First-principles data

| crystal | case | method | remark | result |
|---|---|---|---|---|
| gaseous tBu | name: tert-butyl radical | B2GP-PLYP-D3(BJ)//ωB97X-D3(BJ) | - | adiabatic ionisation energy 6.71 eV |
| gaseous CH3CHNHCHNCH(CH3)2 | - | ωB97M-V//ωB97X-D3(BJ) | not checked against measurements | adiabatic ionisation energy 5.70 eV |
| gaseous CHCHO | - | ωB97M-V//ωB97X-D3(BJ) | not checked against measurements; a species has a lower, rearranged form | AIE (cation rearranges) 6.33 eV |
| gaseous CoF4 | name: cobalt tetrafluoride | r2SCAN-D4//ωB97X-D3(BJ) | not checked against measurements; the double hybrid and the other functionals disagree; a ground state's spin is unsure | adiabatic ionisation energy 14.09 eV |
| gaseous GaH2(NEt2) | name: (diethylamido)dihydridogallium | r2SCAN-D4//ωB97X-D3(BJ) | not checked against measurements | adiabatic ionisation energy 7.53 eV |
| gaseous CBr3I | name: tribromoiodomethane | ωB97M-V//ωB97X-D3(BJ) | not checked against measurements; the ion is at best metastable | AIE (cation rearranges) 9.50 eV |
| gaseous ZnCl2(py) | name: dichloro(pyridine)zinc | PBE0-D3(BJ)//ωB97X-D3(BJ) | not checked against measurements | adiabatic ionisation energy 9.35 eV; electron affinity at the fixed neutral geometry 0.64 eV; adiabatic electron affinity E_ea 1.12 eV; vertical detachment energy of the anion 1.45 eV |
| gaseous SnCl2(dmae) | name: dichloro(2-dimethylaminoethoxo)tin | ωB97M-V//ωB97X-D3(BJ) | not checked against measurements | adiabatic ionisation energy 6.49 eV |